DFT results

With LAK, we obtain for TaNb₃O₈ (Pmmm) a density of states within about 0.4 eV of the Fermi level of 0.406 states/eV per atom.
With GGA-PBEsol, we obtain for CsLuS₂ (112̄0) (P6₃/mmc) (thickness t = 5.9 Å) an electron affinity of 1.99 eV.
Calculations on neutral V_Si (site 6 of 8) in GeSi₁₅ (Amm2) (32-site supercell) with r²SCAN yield a mean outward shift of the defect site's first shell of neighbours of 0.000 Å and a largest shift of a host atom of 0.077 Å.
With GGA-PBE, we obtain for elpasolite K₂LiAlF₆ (Fm3̄m) an energy of formation of -3.21 eV/atom.
Calculations on neutral V_Zn (next to 2 Cd, 2 Li, 6 Pt and 2 Zn) in LiPt₃CdZn₃ (P4̄m2) (32-site supercell) with GGA-PBEsol yield a mean outward shift of the defect site's first shell of neighbours of -0.036 Å and a largest shift of a host atom of 0.239 Å.
Calculations on the (100) surface of PtPdGe2 (Pmn21) (5.5 Å film) with r²SCAN (remark: doubtful: it includes the strain energy of another functional's geometry) yield a surface energy of 1.22 J/m2.
Calculations on neutral V_P (site 1 of 2) in In₄P₂AsSb (R3m) (32-site supercell) with GGA-PBE (remark: doubtful: the moment doesn't fit the electron count, so bands are partly filled on this k-mesh) yield a net spin moment of the cell of 0.556 μB and a largest spin moment on one atom of 0.062 μB.
With GGA-PBE, we obtain for TaNbN₂ (P6̄m2) a volume of 10.7 Å³/atom.